DFT results

Q: What does r2SCAN give for Si_Au^0 in V6AuSi [Pm-3] (32-atom cell, μ_i = μ_i(pure element))?
A: The defect formation energy is -1.88 eV.

Q: What does r2SCAN give for In_Si in cubic barium disilicide (1/16 substitution) (remark: doubtful)?
A: The ΔE_sub is 0.12 eV.

Task: estimate the r2SCAN+rVV10 result for Ge_Hg in beta-mercury sulfide [F-43m] (1/16 substitution).
Answer: ΔE_sub 0.73 eV

Task: estimate the HSE06 result for Ta_Al in scandium aluminate perovskite (1/8 substitution).
Answer: ΔE_sub 4.37 eV

Q: What does PBEsol give for the (100) surface of Zr4NbN4 [I4/m] (10.6 Å film)?
A: The computed electronic band gap is 0.00 eV.

Task: estimate the LDA result for a MgAg2SiS4(100) slab [I-42m] (slab thickness = 8.2 Å) (remark: doubtful: it includes the strain energy of another functional's geometry).
Answer: surface energy γ 1.06 J m⁻²

Q: What does r2SCAN give for S substituting for Se in chalcopyrite CuInSe2 [I-42d] (1 in 16)?
A: The length of lattice vector a is 5.790 Å, the lattice constant c is 11.62 Å, the average nearest-neighbor distance at the 4-coordinate dopant site is 2.404 Å and the change in average atomic volume is -0.902 %.

Q: What does PBEsol give for TiV2Ir [Ama2]?
A: The K_0 is 232 GPa.

Task: estimate the PBEsol result for a ScCo4Sb2(100) slab [P42/mnm] (slab thickness = 7.3 Å).
Answer: electron work function 4.57 eV

Q: What does HSE12s give for an α-lead dioxide(010) slab [Pbcn] (slab thickness = 11.9 Å)?
A: The computed smallest direct gap is 1.428 eV.

Q: What does EAM (force field) give for AgCu2 [P3112] (remark: without LO-TO splitting)?
A: The highest-frequency Γ mode without LO–TO splitting is 220 1/cm.

Task: estimate the r2SCAN result for ordered FeCoPd2As0.5P1.5 [Fmm2].
Answer: formation energy per atom -0.40 eV/atom

Task: estimate the r2SCAN result for Va_C^0 (site 3 of 5) in NbW3MoC5 [P3m1] (calculated in a cell of 40 atoms).
Answer: mean outward displacement of first-shell atoms from the defect site 0.025 Å and largest displacement magnitude among host-lattice atoms 0.041 Å

Task: estimate the r2SCAN+rVV10 result for In_Ga in Y4PdAg2Ga [R-3m] (1/4 substitution).
Answer: ΔE_sub 0.10 eV

Q: What does optB88-vdW give for Sr_K (site 2 of 2) in K2PbHgCl6 [R3] (1/6 substitution) (remark: doubtful: it includes the strain energy of another functional's geometry)?
A: The ΔE_sub is -1.74 eV.

Q: What does EAM (force field) give for Ni2CuAl2 [R3m] (remark: doubtful: it relaxed to a cell whose proportions differ from the given one's by over 8%; without LO-TO splitting)?
A: The highest-frequency Γ mode without LO–TO splitting is 282 1/cm.

Task: estimate the r2SCAN+D3(BJ) result for Va_Ca^0 in Ca3Pd4Al4 [I-42m] (33-atom cell, μ_i = μ_i(pure element)).
Answer: defect formation energy 2.96 eV

Q: What does HSE06 give for Va_O^0 in Ba3OS2 [P-3m1] (calculated in a cell of 24 atoms) (remark: doubtful: the moment doesn't fit the electron count, so bands are partly filled on this k-mesh)?
A: The computed widest DOS gap near the Fermi level E_F is 1.642 eV, the computed energy gap between occupied and unoccupied states is 0.000 eV, the net spin magnetization integrated over the cell is 1.5 Bohr magnetons and the maximum local spin moment is 0.029 Bohr magnetons.

Task: estimate the r2SCAN+D3(BJ) result for Cl_O in H3OBr [R3m] (1/9 substitution) (remark: doubtful).
Answer: lattice constant c 9.317 Å

Q: What does r2SCAN give for Si_As (site 3 of 7) in In4GaAl2As7 [Cm] (1/21 substitution)?
A: The ΔE_sub is 1.95 eV.

Q: What does PBEsol give for an In2AlN3(10-10) slab [P-3m1] (slab thickness = 13.6 Å)?
A: The electron work function is 5.00 eV.

Task: estimate the HSE06 result for Sr4SnS5 [I4/m].
Answer: computed electronic band gap 2.27 eV

Q: What does PBEsol give for Ag substituting for Mg in half-Heusler MgNiSb [F-43m] (1 in 8)?
A: The average DOS within approximately ±0.4 eV of the Fermi level is 0.485 states/eV per atom.

Q: What does PBEsol give for Va_Ag^0 (next to 6 Ag, 3 In and 5 Mg) in Mg2Ag3In [Cmmm] (calculated in a cell of 36 atoms)?
A: The average DOS within approximately ±0.4 eV of the Fermi level is 0.246 states/eV per atom.

Q: What does MACE-MPA-0 (machine-learned potential) give for the (100) surface of RuCoNi [C2/m] (5.2 Å film)?
A: The surface energy γ is 2.48 J m⁻².

Q: What does PBEsol give for tetragonal CeC2 [I4/mmm]?
A: The mean carrier speed at the Fermi energy is 1.935 10⁵ m/s.

Q: What does WC give for a Zr2TiN2(010) slab [C2/m] (slab thickness = 9.2 Å)?
A: The computed electronic band gap is 0.00 eV.

Q: What does r2SCAN+D3(BJ) give for a BeGeSb2(110) slab [I-42d] (slab thickness = 10.3 Å)?
A: The ionization potential is 4.76 eV.

Q: What does PBEsol give for Co_Zn in chalcopyrite zinc tin phosphide (dopant: Co, 25%) (remark: doubtful)?
A: The net spin magnetization integrated over the cell is 0.359 Bohr magnetons and the maximum local spin moment is 0.220 Bohr magnetons.

Q: What does r2SCAN+D4 give for an ordered LiMg0.5Zn0.5N(11-20) slab [R3m] (slab thickness = 5.2 Å)?
A: The surface energy γ is 1.51 J m⁻².

Task: estimate the PBEsol result for HfRuPtSi2 [I-4m2].
Answer: average DOS within approximately ±0.2 eV of the Fermi level 0.357 states/eV per atom, arithmetic mean of the Voigt and Reuss shear moduli 95.10 GPa, Hill-averaged Young's modulus 248.5 GPa, elastic tensor component C11 327.4 GPa, elastic tensor component C12 164.3 GPa and elastic tensor component C13 140.9 GPa

Task: estimate the v2-sregTM result for Pd substituting for Ni (9-fold site) in a sheet of TaNi2Te3 (1 in 12) (remark: doubtful: the result may have an error that comes from the set-up or the analysis).
Answer: electron work function 4.67 eV